- rhombohedral Ga2Al5P4As3 [R3m], neutral aluminum antisite on the arsenic site (site 1 of 3), 42-atom cell, chemical potentials of the pure elements: PBEsol+D3(BJ) (remark: doubtful: it includes the strain energy of another functional's geometry) defect formation energy 3.42 eV
- monoclinic Nb2AsP [Cm], neutral niobium monovacancy (site 4 of 4), 24-atom cell, chemical potentials of the pure elements: SevenNet-0 (machine-learned potential) defect formation energy 1.94 eV
- orthorhombic Pt6Cu5As [Immm], neutral platinum antisite on the copper site (site 1 of 3), 36-atom cell, chemical potentials of the pure elements: PET-MAD-S 1.6 (machine-learned potential) defect formation energy 0.30 eV
- orthorhombic Fe5Al2Si [Fmmm], neutral silicon antisite on the aluminum site, 32-atom cell, chemical potentials of the pure elements: r²SCAN (remark: doubtful: it includes the strain energy of another functional's geometry) defect formation energy -0.26 eV
- monoclinic CaSnAs2O8 [C2/m], neutral oxygen monovacancy (site 3 of 3), 48-atom cell, chemical potentials of the pure elements: MACE-MPA-0+D3(BJ) (machine-learned potential) defect formation energy 3.16 eV
- rhombohedral In2BiTe [R-3m], neutral bismuth antisite on the indium site, 28-atom cell, chemical potentials of the pure elements: OFR2 (remark: doubtful: it includes the strain energy of another functional's geometry) defect formation energy 0.18 eV
- rock-salt lead polonide, neutral lead antisite on the polonium site, 32-atom host supercell, Po-rich regime: LDA (remark: doubtful) defect formation energy 1.79 eV
- Ba2MgPd4Sb3 [P-4m2], neutral Pd-on-Sb antisite (4-fold site), 30-atom cell, from the pure elements: PBEsol defect formation energy 2.11 eV
- CoAg2CuSn4 [P2/m], neutral Co-on-Sn antisite (6-fold site), 32-atom cell, from the pure elements: LDA (remark: doubtful: it includes the strain energy of another functional's geometry) defect formation energy 2.75 eV
- monoclinic CaMg8Rh4 [C2/m], neutral rhodium monovacancy, 26-atom cell, chemical potentials of the pure elements: PET-OMat-S (machine-learned potential) defect formation energy 1.78 eV
- CsAgSe4 [P212121], neutral Se vacancy (next to 1 Ag and 1 Se), 24-atom cell, from the pure elements: PBEsol defect formation energy 0.63 eV
- Ti4Rh3 [R-3], neutral Ti vacancy (next to 7 Rh and 1 Ti), 28-atom cell, Rh-rich: r²SCAN defect formation energy 0.71 eV
- triclinic Ba5Sr4Ca4 [P-1], neutral native barium interstitial, 26-atom cell, chemical potentials of the pure elements: r2SCAN+D4 (remark: doubtful: it includes the strain energy of another functional's geometry) defect formation energy 0.72 eV
- orthorhombic Bi3TaO7 [C2221], neutral tantalum monovacancy, 44-atom cell, chemical potentials of the pure elements: MACE-MPA-0 (machine-learned potential) defect formation energy 13.01 eV
- tetragonal TaNb2Mn3 [P4/mmm], neutral niobium antisite on the tantalum site, 24-atom cell, chemical potentials of the pure elements: MS1 (remark: doubtful: it includes the strain energy of another functional's geometry) defect formation energy 0.26 eV
- rhombohedral Zr6BI12 [R-3], neutral zirconium antisite on the iodine site (3-fold site), 38-atom cell, chemical potentials of the pure elements: LDA (remark: doubtful: it includes the strain energy of another functional's geometry) defect formation energy 5.44 eV
- hexagonal MgZr3C2 [P63/mmc], neutral magnesium monovacancy, 36-atom cell, chemical potentials of the pure elements: r²SCAN defect formation energy 1.83 eV
- Zr2PdNiCu2Ga2 [P-4m2], neutral Ni-on-Ga antisite, 32-atom cell, from the pure elements: HSE06 (remark: doubtful: it includes the strain energy of another functional's geometry) defect formation energy 1.68 eV
- monoclinic CaMg2Zn9 [C2/m], neutral calcium antisite on the magnesium site, 36-atom cell, chemical potentials of the pure elements: MACE-MPA-0 (machine-learned potential) defect formation energy -0.34 eV
- tetragonal Ge3Si [I-42d], neutral native silicon interstitial, 64-atom host supercell, Ge-rich regime: HSE06 (remark: doubtful: it includes the strain energy of another functional's geometry) defect formation energy 4.67 eV
- tetragonal AuGaSe2 [P42/m], neutral gold antisite on the selenium site, 32-atom cell, chemical potentials of the pure elements: MACE-MPA-0 (machine-learned potential) defect formation energy 1.96 eV
- trigonal Ba3NiSb2O9 [P-3m1], neutral oxygen monovacancy (next to 1 Ni and 1 Sb), 30-atom cell, chemical potentials of the pure elements: r²SCAN defect formation energy 3.27 eV
- β-UNiO4, neutral nickel monovacancy, 24-atom cell, chemical potentials of the pure elements: r²SCAN defect formation energy 4.25 eV
- orthorhombic B5PAs2Sb2 [Imm2], neutral antimony monovacancy (site 1 of 2), 50-atom cell, chemical potentials of the pure elements: LDA (remark: doubtful: it includes the strain energy of another functional's geometry) defect formation energy 5.10 eV
- triclinic Ga8P5As3 [P1], neutral phosphorus antisite on the arsenic site (site 2 of 3), 32-atom cell, chemical potentials of the pure elements: LDA (remark: doubtful: it includes the strain energy of another functional's geometry) defect formation energy -0.15 eV
- Sc4IrPd3 [P4/mmm], neutral Sc vacancy (next to 8 Pd and 6 Sc), 32-atom cell, from the pure elements: r2SCAN+SOC (remark: doubtful: it includes the strain energy of another functional's geometry) defect formation energy 2.43 eV
- rhombohedral La2YLuO6 [R3], neutral oxygen monovacancy (site 1 of 2), 30-atom cell, chemical potentials of the pure elements: HSE06 defect formation energy 6.60 eV
- trigonal ScHf3Zn8 [P3m1], neutral zinc antisite on the hafnium site (next to 3 Hf, 1 Sc and 12 Zn), 36-atom cell, chemical potentials of the pure elements: PBEsol defect formation energy 0.36 eV
- tetragonal BaMg2As2 [I4/mmm], neutral lithium in an interstitial position, 45-atom cell, chemical potentials of the pure elements: r2SCAN+D3(BJ)-ATM (remark: doubtful) defect formation energy 1.29 eV
- Sr5InGa5 [P-6m2], neutral Ga interstitial, 33-atom cell, from the pure elements: PET-OMat-S (machine-learned potential) defect formation energy 0.73 eV
- tetragonal CaTaNO2 [I4/mcm], neutral nitrogen monovacancy, 40-atom cell, chemical potentials of the pure elements: PBEsol defect formation energy 3.08 eV
- monoclinic CsTlIn2I4 [P2/m], neutral cesium monovacancy, 32-atom cell, chemical potentials of the pure elements: PBEsol defect formation energy 2.88 eV